Q: What does PET-OMat-S+D3(BJ) (machine-learned potential) give for a neutral As vacancy (site 4 of 4) in AlGaAs2 [Cm] (36-atom cell, from the pure elements)?
A: The defect formation energy is 3.4 eV.

Task: estimate the SevenNet-0 (machine-learned potential) result for neutral fluorine in an interstitial position (F_i) in Li6ZnCl8 (lithium zinc chloride) [Fm-3m] (30-atom cell, from the pure elements).
Answer: defect formation energy -0.7 eV

Task: estimate the PET-OMat-S (machine-learned potential) result for a neutral H interstitial in Ti3WCN [Imm2] (30-atom cell, from the pure elements).
Answer: defect formation energy -0.5 eV

Task: estimate the PET-OMat-S (machine-learned potential) result for a neutral strontium vacancy defect (Vac_Sr) in Sr2CaF6 (strontium calcium fluoride) [P-3m1] (36-atom cell, from the pure elements).
Answer: defect formation energy 13.1 eV

Task: estimate the LDA result for a neutral zirconium vacancy defect (Vac_Zr) in Zr4Co7Si6 (zirconium cobalt silicide) [Im-3m] (34-atom cell, from the pure elements) (remark: doubtful: it includes the strain energy of another functional's geometry).
Answer: defect formation energy 4.5 eV

Task: estimate the PBEsol+D3(BJ) result for a neutral strontium vacancy defect (Vac_Sr) in rock-salt SrTe [Fm-3m] (32-atom cell, Te-rich) (remark: doubtful: it includes the strain energy of another functional's geometry).
Answer: defect formation energy 2.9 eV

Q: What does PBEsol give for neutral fluorine in an interstitial position (F_i) in Hf2GeSiO8 [I-4] (24-atom cell, from the pure elements)?
A: The defect formation energy is 1.8 eV.

Task: estimate the MACE-MPA-0 (machine-learned potential) result for a neutral Nb vacancy in MoNbTe4 [P-6m2] (24-atom cell, from the pure elements) (remark: doubtful: it includes the strain energy of another functional's geometry).
Answer: defect formation energy 2.6 eV

Q: What does LDA give for a neutral phosphorus-on-gallium antisite defect (P_Ga) (site 1 of 4) in Ga4AsPSb2 [Pm] (32-atom cell, from the pure elements) (remark: doubtful: it includes the strain energy of another functional's geometry)?
A: The defect formation energy is 1.9 eV.

Q: What does MACE-MPA-0 (machine-learned potential) give for neutral carbon in an interstitial position (C_i) in intermetallic Al2Cu [P-3m1] (27-atom cell, Al-rich)?
A: The defect formation energy is 0.9 eV.

Task: estimate the PBE+D3(BJ) result for a neutral selenium vacancy defect (Vac_Se) (site 2 of 6) in Hf3ZrSe6Te2 [Pm] (24-atom cell, from the pure elements).
Answer: defect formation energy 3.7 eV

Task: estimate the r2SCAN result for a neutral tantalum vacancy defect (Vac_Ta) in anti-CdI2-type Ta2C (under -1.5% of biaxial strain in the (0001) plane, 27-atom cell, C-rich) (remark: doubtful: it includes the strain energy of another functional's geometry).
Answer: defect formation energy 4.0 eV

Q: What does r²SCAN+rVV10 give for a neutral boron-on-phosphorus antisite defect (B_P) (3-fold site) in InBP2 [P3m1] (36-atom cell, from the pure elements)?
A: The defect formation energy is 1.9 eV.

Q: What does PBEsol give for a neutral O vacancy (site 2 of 4) in HfSi3O8 [C2] (24-atom cell, from the pure elements)?
A: The defect formation energy is 5.5 eV.

Q: What does PET-OMat-S+D3(BJ) (machine-learned potential) give for a neutral mercury-on-zinc antisite defect (Hg_Zn) in Hg2ZnS2Se [P3m1] (24-atom cell, from the pure elements)?
A: The defect formation energy is 1.0 eV.

Task: estimate the WC result for a neutral aluminum vacancy defect (Vac_Al) (site 2 of 5) in intermetallic WMoAl10 [P312] (36-atom cell, from the pure elements) (remark: doubtful: it includes the strain energy of another functional's geometry).
Answer: defect formation energy 2.1 eV

Task: estimate the PBE result for a neutral tellurium-on-sulfur antisite defect (Te_S) (site 3 of 6) in TaW3S6Te2 [P3m1] (36-atom cell, from the pure elements) (remark: doubtful: it includes the strain energy of another functional's geometry).
Answer: defect formation energy 1.9 eV

Task: estimate the MACE-MPA-0 (machine-learned potential) result for a neutral oxygen interstitial (O_i) in cubic BaSnO3 [Pm-3m] (40-atom cell, from the pure elements).
Answer: defect formation energy 1.8 eV

Task: estimate the PBE result for a neutral Sn interstitial in SnSi4 [Cm] (30-atom cell, Si-rich).
Answer: defect formation energy 3.2 eV

Task: estimate the PBE result for a neutral C interstitial in PdZn [R-3m] (32-atom cell, Pd-rich) (remark: doubtful: it includes the strain energy of another functional's geometry).
Answer: defect formation energy 3.5 eV

Task: estimate the PBE+D4 result for a neutral zinc vacancy defect (Vac_Zn) (next to 3 S and 1 Se) in Zn2SSe [R3m] (28-atom cell, from the pure elements) (remark: doubtful: it includes the strain energy of another functional's geometry).
Answer: defect formation energy 3.6 eV

Task: estimate the LDA result for a neutral Sn-on-Ge antisite in GeSiCSn [R3m] (under -2% of biaxial strain in the (0001) plane (on the ordered crystal's own axes), 28-atom cell, from the pure elements) (remark: doubtful: it includes the strain energy of another functional's geometry).
Answer: defect formation energy 0.9 eV

Task: estimate the vdW-DF result for a neutral molybdenum vacancy defect (Vac_Mo) (3-fold site) in HfMoN2 (hafnium molybdenum nitride) [P3] (36-atom cell, from the pure elements) (remark: doubtful: it includes the strain energy of another functional's geometry).
Answer: defect formation energy 3.3 eV

Task: estimate the PBEsol result for a neutral oxygen vacancy defect (Vac_O) (site 3 of 3) in MgZn2O3 (magnesium zinc oxide) [Cmc2_1] (24-atom cell, from the pure elements) (remark: doubtful: it includes the strain energy of another functional's geometry).
Answer: defect formation energy 4.5 eV